Simulation summary

- rhombohedral CsRh3PbS2 (R-3m): r2SCAN net spin moment 0.00 μB/atom
- CaZnGa (P-6m2), wavelength: 350, thickness: 10: PBEsol CIE 1976 colour parameter b* 15, metric chroma (C*) 15, integrated solar absorptance A_sol of an optically flat surface 34 %, visible light transmission (VLT) at 10 nm film thickness 35 %, energy width of the hyperbolic regime 0.00 eV, absolute reflectance anisotropy between polarizations at 350 nm 4 points
- monoclinic Tl4BS3Br (Cm): r2SCAN formation energy per atom -0.58 eV atom⁻¹
- Ta2BS2 (P-3m1): r2SCAN+rVV10, from the optical spectrum conduction-electron plasma energy 4.22 eV
- CaMgAg (P-62m): r2SCAN energy width of the hyperbolic regime 0.00 eV, metric chroma (C*) 5, L* value 89, a* 2, CIE 1976 colour parameter b* 4, minimum plasma frequency over polarization directions 4.61 eV
- Ge4Ir4Sb2S7 (Cmc21): PBEsol ρ 8.28 g cm⁻³
- tetragonal silica (I4/m): r2SCAN+rVV10 calculated E_g 6.28 eV; vs lab value: SiO2 (phase not stated): band gap = 9.0 eV (300 K)
- orthorhombic SrZnI4 (I222): r2SCAN+rVV10 ρ 4.71 g cm⁻³, atomization energy per atom 2.84 eV atom⁻¹
- NbO2(ClO2) (P1): r2SCAN+rVV10 ρ 3.60 g cm⁻³, atomization energy per atom 4.78 eV atom⁻¹
- cubic Y2MgSe4 (Fd-3m): r2SCAN+rVV10 formation energy per atom -1.98 eV atom⁻¹
- calcite-type scandium borate (R-3c), gap: G0W0: the Bethe-Salpeter equation (on r2SCAN's bands) BSE-calculated electron–hole binding energy of the lowest-lying spin-singlet exciton 1.040 eV, splitting between the lowest singlet and the lowest bright exciton 0.000 meV, energy of the first non-dark singlet exciton relative to the lowest singlet 0.000 meV, total oscillator strength of the lowest bright exciton 0.63 per nm³, oscillator strength f of the lowest-energy bright exciton, maximized over light polarization 1.9 per nm³, E(S_1) − E(T_1) 55.9 meV
- LiBiTi2O6 (R3): r2SCAN net spin moment 0.00 μB/atom
- HfRe (Pm-3m): r2SCAN, from the optical spectrum conduction-electron plasma energy 7.61 eV
- diaspore (aluminum oxyhydroxide) (Pnma): time-dependent r2SCAN energy loss at the strongest EEL peak by time-dependent density functional theory 26.1 eV
- Zn2Fe(PO4)2 (P-3): r2SCAN+U volume 12.1 Å^3/atom
- CsHgCl3 (P4/mbm): DD-r2SCANH with spin-orbit coupling calculated E_g 2.21 eV
- tetragonal CuThNTe (P4/nmm): r2SCAN volume 20.3 Å^3/atom
- rhombohedral Y3O4Br (R-3m): r2SCAN (remark: without LO-TO splitting) maximum zone-center phonon frequency (no LO-TO splitting) 658 cm-1
- Li2Ti3Ag4Cd (P4/mmm): r2SCAN formation energy per atom -0.07 eV atom⁻¹
- RbReO4 (I41/a): r2SCAN optical dielectric constant 2.57, minimum optical phonon frequency at q = 0 45 cm-1
- PdGaGe (F-43m): r2SCAN+rVV10 volume 17.4 Å^3/atom
- tetragonal SrAl2Te4 (I422): r2SCAN+rVV10 ρ 4.69 g cm⁻³, atomization energy per atom 3.76 eV atom⁻¹
- tetragonal NaAlS2 (I-42d): r2SCAN+rVV10 volume 22.1 Å^3/atom
- rhombohedral La2GeI2 (R-3m): r2SCAN+D4 calculated E_g 0.64 eV